Computed values

1L-GaTe supported on RuAl(110) by r2SCAN+rVV10 with HSE06 band edges (remark: this method failed a lab check: a barrier's change between two contacts, against spectra) → n-SBH 0.816 eV, p-SBH 1.307 eV